1. MgTi2C (P63/mmc): PET-OMAD-S (machine-learned potential) formation energy -0.53 eV per atom